DFT results

When the (101) surface of Ni2Si [Pnma] (outer planes as cut: Si/Ni/Ni/Si at depths of 0.0/0.3/1.1/1.4 Å, axes: 5.0 × 3.7 × 7.0 Å) is calculated with rev-vdW-DF2 (remark: not checked against measurements), the work function is 4.7 eV. In experiments on Ni2Si (Pnma), the work function is 4.9 eV. When Mo_5 on α-cristobalite SiO<sub>2</sub>(101) with 4.9 F/nm² (most stable configuration found, no reaction with the surface) is calculated with r²SCAN+rVV10 (remark: this method missed its lab check; rests on an intact structure that is metastable against reacting with the surface), the energy gain per atom on clustering of isolated adatoms (positive if clustering is favorable) is 2.49 eV, the ΔE for detaching one adatom to infinite separation on the surface is 3.62 eV, the energy per atom relative to the bulk metal is 3.29 eV, the E<sub>b</sub>/n relative to isolated gas-phase atoms (positive = bound) is 2.70 eV and the splitting energy into 3-atom + 2-atom adsorbed clusters is 4.89 eV. When the reaction AlMe3 → C3H8Al* + H* (by C-H scission; AlMe3 = trimethylaluminium) at a full inhibitor layer of bis(dimethylamino)dimethylsilane (bound by SiMe2(NMe2)2 → SiC4H12N* + C2H6N*; 1.3 per nm²) on clean (110) surface of tungsten (at a gas pressure of 10 Pa, in a 1.48 nm² simulation cell) is calculated with transition-state theory on optB88-vdW//r²SCAN+rVV10 (remark: not checked against measurements; a higher saddle may lie on the way; from a constrained structure, not a true saddle; the top may be a constrained point on the way into the layer; with estimated vibrations), the log10 of the first-order rate constant for reaction of the adsorbed species, in s⁻¹, at 250 °C is 5.3. We ran r²SCAN ΔSCF on r²SCAN+rVV10 geometries on a C atom (in C8H8O2Ru; bonded to O and Ru; one of 2 alike) of the adsorbed product of the step Ru(chd)(CO)3 → Ru(chd)(CO)2* + CO (chd = 1,3-cyclohexadiene) on NH<sub>2</sub>/NH-terminated β-Si<sub>3</sub>N<sub>4</sub>(0001) with 6.0 NH<sub>2</sub> nm⁻² and 6.0 NH nm⁻² (areal coverage of 0.67 per square nanometer) (remark: not checked against measurements; the product may have lower forms) and found that its core-level C 1s binding-energy shift (relative to C bonded to O and Ru in gaseous Ru(chd)(CO)3) is -2.51 eV, its initial-state part of the C 1s shift (relative to C bonded to O and Ru in gaseous Ru(chd)(CO)3) is -1.58 eV and its final-state (screening) part of the C 1s shift (relative to C bonded to O and Ru in gaseous Ru(chd)(CO)3) is -0.93 eV. We ran r2SCAN on interstitial carbon (C<sub>i</sub>) diffusion in HfZrO<sub>4</sub> [No. 7] (an ordered alloy, path: the lowest for long-range travel along one line, charge +4) (remark: a rival form or path lies close; not checked against measurements) and found that its migration barrier at a hydrostatic volumetric strain of -1.5% is 1.004 eV, its migration barrier at a hydrostatic volumetric strain of +1.5% is 1.135 eV, its activation energy for migration under -2% biaxial strain in the (001) plane is 1.005 eV, its activation energy for migration under +2% biaxial strain in the (001) plane is 1.146 eV, its hopping barrier at ε = -1% under uniaxial stress σ ∥ [100] is 1.043 eV and its hopping barrier at ε = +1% under uniaxial stress σ ∥ [100] is 1.099 eV. When gas-phase CF<sub>2</sub>Br fragmenting into CFBr and atomic fluorine is calculated with B2GP-PLYP-D3(BJ)//ωB97X-D3(BJ) (remark: not checked against measurements), the 0 K bond dissociation energy is 4.05 eV. We ran r2SCAN on an O atom (bonded to 1 In and 3 Zn; 3.54 Å from the defect) at interstitial H (charge -1; as a hydroxyl; nearest metals Zn at 2.4 Å, Zn at 2.6 Å, Zn at 2.6 Å, Ga at 2.7 Å and In at 2.7 Å) in amorphous In-Ga-Zn oxide (In:Ga:Zn = 1:1:4) (remark: not checked against measurements; a learned potential made the glass; the structure isn't a minimum in HSE06; it may ionize in a larger cell; metals trap two of the electrons, and in HSE06 such forms are almost never as stable as charge +1; without the cell's charged background, about 0.2 eV higher per unit of positive charge; with the core hole its sign may differ) and found that its initial-state chemical shift of the O 1s binding energy from its mean in the defect-free film is -0.51 eV and its defect-induced initial-state shift in the O 1s binding energy of the same atom is -0.56 eV. When aqueous Si-O scission with HF as the etching species (Si(OSiH<sub>3</sub>)(OH)<sub>2</sub>-OSiH<sub>3</sub> cluster for SiO<sub>2</sub>) (no further explicit waters, etchant at 1 mol/L, associative path) is calculated with PBE0-D3(BJ)/SMD//B3LYP-D4 (remark: this method missed its lab check), the maximum Gibbs energy rise from the reactants or any minimum to a later transition state at 25 °C is 102.6 kJ/mol and the base-10 logarithm of the per-bond Eyring rate in s⁻¹ at 25 °C and an etchant concentration of 1 mol L⁻¹ is -5.2. We ran PBEsol on La3Ni3Zn [Cmcm] (r2SCAN structure, axes a < b < c) and found that its average carrier speed at the Fermi level is 2.91 ×10⁵ m/s. We ran r²SCAN+rVV10 on one Cl atom on unsupported pristine monolayer WS<sub>2</sub> in the 1H phase (at the TS for diffusion through the layer) and found that its maximum guest harmonic frequency in the rigid-sheet approximation is 574 cm⁻¹, its 2nd highest harmonic wavenumber of the guest with the sheet frozen is 571 cm⁻¹ and its ω<sub>harm</sub> of the guest (3rd highest mode, frozen sheet) is 182 cm⁻¹. When the second transition state in the aqueous cleavage of the Si-H bond of SiF3-H by water (3 further explicit waters, in pure water, associative path; at this point: H transfer) is calculated with B3LYP-D4/C-PCM, the Si–H_LG distance (LG: leaving group) is 1.472 angstrom and the modulus of the imaginary frequency ω<sub>i</sub> is 483 cm⁻¹. We ran LAK on interstitial H in a stack of monoclinic HfO2(010) between W(110) electrodes with 5.6 more O per nm² (3.3 Å into the electrode, measured from interface 1, 9.4×10¹³/cm²) (remark: one site in one model; only its sign was checked against measurements) and found that its electron barrier shift (positive for an increase in effective work function) is 0.00 eV. When aqueous Ge-Te scission with HBr as the etching species (GeH<sub>2</sub>(OH)-TeGeH<sub>3</sub> cluster for GeTe) (3 extra explicit H2O, [preassociated etchant] = 1 M, direct route, no adduct) is calculated with LC-ωPBE-D3(BJ)/SMD//B3LYP-D4 (remark: this method missed its lab check), the reactant-complex free energy at 25 °C, referenced to the free reactants is 11.2 kJ/mol and the G<sub>rel</sub> of the product complex (25 °C, reference: infinitely separated reactants) is 43.1 kJ/mol. When interstitial O in amorphous In-Ga-Zn oxide (In:Ga:Zn = 1:4:1) (at a site where it rests at charge 0 as a peroxide ion, with O bonded to Ga at 1.85 Å, and O bonded to Ga at 1.87 Å, Ga at 2.26 Å, Fermi level at the conduction band minimum, against ½O2) is calculated with HISS (remark: a learned potential made the glass; not checked against measurements, and a related check on crystals missed; a single hole may be bound too weakly; one site in one model; includes a lasting rearrangement of the glass; a lower form of another sort isn't counted), the formation energy in charge state -1 is -0.21 eV. We ran PBEsol on the (11-20) 180° domain wall in wurtzite ZnO (armchair inversion domain wall, biaxial strain of -2% normal to the polar axis) (remark: not checked against measurements) and found that its DW energy is 211.7 mJ/m², its areal energy barrier for rigid domain-wall motion by one step is 170.3 mJ/m² and its polarisation change across the domain wall is 188.1 μC/cm². When the reaction Ru(cod)(CO)3(g) + 8 HCOOH(g) → Ru(s) + 19 CO(g) + 14 H2(g) (cod: 1,5-cyclooctadiene) is calculated with RPBE//rev-vdW-DF2 (remark: this method missed its lab check, putting depositions too far uphill), the electronic energy of reaction is 19.12 eV, the free energy of reaction, ΔG<sub>r</sub>, at 200 °C and a partial pressure of 1 bar for each gas is -0.79 eV, the free energy of reaction, ΔG<sub>r</sub>, at 300 °C and a partial pressure of 1 bar for each gas is -4.14 eV and the free energy of reaction, ΔG<sub>r</sub>, at 400 °C and a partial pressure of 1 bar for each gas is -7.51 eV. When an extra Li atom in hydrogenated amorphous silicon carbonitride (SiCN:H) with 21% H (charge 0, mean over cells' lowest sites) is calculated with HSE06 on r²SCAN geometries (remark: not checked against measurements; the glass is a bond-switching model; the guest binds to a flaw of the glass in some cells; the glass settled further in some cells; charge or spin leaves the guest in some cells), the solution energy referenced to the isolated Li atom is -2.64 eV. We ran B2GP-PLYP-D3(BJ)//ωB97X-D3(BJ) on the electron-attachment-induced fragmentation of vapor-phase AsHCl<sub>2</sub> into AsCl<sub>2</sub>⁻ and neutral H (remark: not checked against measurements; a ground state's spin is unsure) and found that its thermochemical reaction threshold ΔE(0 K) is 0.96 eV. We ran r²SCAN+rVV10 on a free-standing (101) film of 5 cation layers cut from tetragonal (P42/nmc) HfO2 (indexed on a 3.6 × 3.6 × 5.2 Å cell, with 4 × (O added as a peroxide) on each face per 45 Å² cell) (remark: not checked against measurements; the film left that phase as it relaxed, and what it became depends on the search) and found that its surface excess energy per unit area relative to the parent crystal and gaseous O<sub>2</sub> at 0 K, averaged over both sides is 2.136 J m⁻², its relative energy ΔE taking the bulk m-phase (P21/c) and isolated O<sub>2</sub> at 0 K as zero is 723.7 meV per cation, its ΔE<sub>rxn</sub> for bare film + O<sub>2</sub> → surface peroxide, per O added (negative if exothermic) is 0.404 eV and its absolute value of the vacuum-level discontinuity across the film is 0.13 eV. When electron-impact cracking of MoCl<sub>2</sub>(NH<sub>2</sub>) gas to MoCl<sub>2</sub>⁺ + NH<sub>2</sub> + 2e⁻ is calculated with r²SCAN-D4//ωB97X-D3(BJ) (remark: not checked against measurements), the thermochemical reaction threshold ΔE(0 K) is 12.10 eV. We ran HSE06 on r²SCAN geometries on a Ga atom (bonded to 4 O at 1.83 to 1.93 Å) in low-density a-InGaZnO<sub>4</sub> (ρ = 4.75 g/cm³) (quenched structure 3, no defects) (remark: such values missed their lab check; a learned potential made the glass; the sign means little, as η is near 1) and found that its ⁷¹Ga C_Q is 23.4 MHz. We ran B2GP-PLYP-D3(BJ)//ωB97X-D3(BJ) on the gas-phase dissociative ionization e⁻ + HfPhCl3 → HfCl3⁺ + Ph + 2 e⁻ (remark: not checked against measurements) and found that its thermochemical reaction threshold ΔE(0 K) is 11.74 eV. We ran transition-state theory on optB88-vdW//r²SCAN+rVV10 on the reaction Ru(EtCp)* + H2 → RuH* + EtCpH on AlN(0001), with NH2 on three in four of the top Al atoms and NH3 on the rest, carrying the product of N-H* + Ru(EtCp)2 → N-Ru(EtCp)* + EtCpH (at a gas pressure of 10 Pa, in a 1.00 nm² simulation cell) (remark: not checked against measurements; a higher saddle may lie on the way; the polar slab has an unscreened field; the precursor's own reaction is doubtful; the reference surface relaxed to a lower form) and found that its activation energy for reaction out of the adsorbed state from the Arrhenius equation at 250 °C is 1.38 eV, its log10 of the first-order rate constant for reaction of the adsorbed species, in s⁻¹, at 250 °C is -3.5, its log k<sub>b</sub> (base 10, backward reaction, s⁻¹) at 250 °C is 10.7 and its log₁₀ of the forward reaction rate per surface site (s⁻¹) at 250 °C, back reaction ignored is -10.6. We ran PBEsol on polar orthorhombic Hf<sub>0.5</sub>Zr<sub>0.5</sub>O<sub>2</sub> (S.G. 29, Pca21), 1.56% O site vacancies, uncompensated (Hf<sub>16</sub>Zr<sub>16</sub>O<sub>63</sub> SQS supercell, one configuration, matched to the polar phase's (001) plane at -2% biaxial strain, own lowest-energy orientation) (remark: not checked against measurements) and found that its total energy difference with respect to the Pca2_1 ferroelectric film is -21.3 meV per formula unit.